* a-Al$_2$O$_3$ (7.2 OH/nm²), Mo atom (in F5Mo; bonded to 5 F, and to O of the surface) of reacted MoF6 (split into F5MoO (with O from the slab, with no bond to the surface) and F (on Al)), surface coverage 0.90 nm⁻²: r2SCAN+rVV10 (remark: one small patch, and a learned potential made the glass; the surface is metastable, as it has a lower form; includes a rearrangement of the slab; other products may be lower) shortest bond length Mo-F 1.84 Å, longest bond length Mo-F 2.11 Å, bond length Mo-O (to the surface) 1.66 Å, height above the adsorbate-free surface's top heavy atom 1.2 Å
* cubic HfN in Fm$\bar{3}$m, #225, random distribution of W on the Hf sublattice, 6% of Hf sites, equivalent to 2.9 per 100 total lattice sites: DFT (PBEsol) root-mean-square displacement of the atoms from their lattice sites 0.03 Å, largest principal strain against the perfect crystal at equal volume (in any cell, uncertain by up to 2 points) 0.2 %
* pristine Pt(111), one impact of a neutral 6.8 eV Xe atom, incident at 30° from the normal, on a line that passes 0.39 Å from Pt at the top and 0.99 Å from Pt 2.3 Å below the top, slab at 0 K, at the moment of the greatest force on the projectile: r2SCAN+rVV10 on r2SCAN geometries (remark: not checked against measurements; one trajectory, not a mean) potential energy (relative to the slab at rest and the projectile far away) 3.96 eV
* orthorhombic TiSi$_2$ in Fddd, #70, freestanding 1.49 nm (001) film, 7-atomic-layer slab, current in the [100] direction at 300 K, axes chosen so that a < b < c: r2SCAN meta-GGA (remark: not checked against measurements) ballistic conductance per width (Fermi level shifted by -0.2 eV) 10.1 G₀/nm, ballistic conductance per width (Fermi level shifted by -0.1 eV) 9.23 G₀/nm, ballistic conductance per width (Fermi level shifted by +0.1 eV) 9.27 G₀/nm, ballistic conductance per width (Fermi level shifted by +0.2 eV) 11.9 G₀/nm
* HfO$_2$, primary knock-on oxygen atom, monoclinic baddeleyite structure, axes a < b < c, β = 99°, bonded to 4 Hf, 192-atom cell at 0 K, kicked along [1 0.07 0.37], 61° from pointing at a bonded neighbour, on a line that passes 0.9 Å from the O atom 2.8 Å ahead, one trajectory after a recoil of 27.1 eV: PBEsol on r2SCAN geometries (remark: not checked against measurements) potential energy over the perfect crystal's (at the trajectory's highest frame) 19.65 eV
* pristine Cu(111), HfCl4 adsorbed on a full inhibitor layer of trichloro(propyl)silane (bound by Si(nPr)Cl3 → SiC3H7Cl2* + Cl*; 2.0 per nm²), less one molecule per cell,, cell footprint 1.48 nm²: transition-state theory on optB88-vdW//r2SCAN+rVV10 (remark: not checked against measurements; with estimated vibrations) Arrhenius activation energy of molecular desorption (250 °C) 1.18 eV, log10 of the rate constant of molecular desorption in s⁻¹ (150 °C) 2.7, log10 of the rate constant of molecular desorption in s⁻¹ (250 °C) 5.4, log10 of the rate constant of molecular desorption in s⁻¹ (350 °C) 7.3
* cubic BAs in F-43m, interstitial Fe: DD-RSH-CAM (remark: a lower state may be missing; this method missed its lab check) lowest stable charge 0.00 e
* gas-phase reaction Ba(NMe2)2 → BaH(NMe2) + MeN=CH2: ωB97M-V//PBE0-D3(BJ) (remark: not checked against measurements; the saddle lies below the separated products) activation enthalpy at 298 K (one step) 100.6 kJ/mol, Gibbs energy of activation at 298 K and 1 bar (one step) 99 kJ/mol, Gibbs energy of activation at 500 K and 1 bar (one step) 97 kJ/mol, Gibbs energy of activation at 700 K and 1 bar (one step) 94 kJ/mol
* a-SiO$_2$ (4.1 OH/nm²), WF6 adsorbed on a full inhibitor layer of (dimethylamino)trimethylsilane (bound by SiMe3(NMe2) + H* → SiC3H9* + C2H7N; 2.8 per nm²), less one molecule per cell,, cell footprint 1.45 nm²: r2SCAN+rVV10 (remark: one patch of a glass that a learned potential made; the slab has a lower form) shortest distance from the molecule's F to an inhibitor's H 2.37 Å, height of the precursor's W above the undisturbed layer's top heavy atom 0.2 Å, net Bader charge of the adsorbed molecule -0.04 e
* ZnO, N-N pair (N$_\text{O}$–N$_\text{O}$), charge +1, spin 1/2, about C1 symmetry, nucleus: Zn with 3 O at 1.91 to 1.93 Å and 1 N at 2.10 Å, 2.1 Å from the atom with the most spin: PBEsol on HSE06 geometries (remark: this charge is never the stable one) quadrupole coupling eQVzz/h of ⁶⁷Zn 40.1 MHz, net spin on the atom (in its Voronoi cell) 0.025 electrons
* isolated neutral Cs–Ir diatomic system, lowest-energy state found, with respect to the isolated atoms: scalar-relativistic MP2 (remark: not checked against measurements) interaction energy (0.45 Å apart) 6199.7 eV, interaction energy (0.5 Å apart) 4478.1 eV, interaction energy (0.9 Å apart) 538.3 eV, interaction energy (1 Å apart) 338.6 eV, interaction energy (1.1 Å apart) 213.6 eV
* amorphous Ga-Zn mixed oxide with a molar Ga-to-Zn ratio of 1:5, interstitial H (charge 0; as H on metal; nearest metals Zn at 1.7 Å, Zn at 1.8 Å, Zn at 3.0 Å, Zn at 3.1 Å and Zn at 3.3 Å): r2SCAN meta-GGA (remark: not checked against measurements; a learned potential made the glass; this form is never the stable one in HSE06) standard deviation of the whole ESR pattern from In, Ga and H hyperfine splittings 8.7 mT, standard deviation of the whole ESR pattern from In, Ga and H hyperfine splittings (without the nucleus that adds most) 0.9 mT, participation ratio of the spin (as a share of a cell of about 150 atoms) 0.076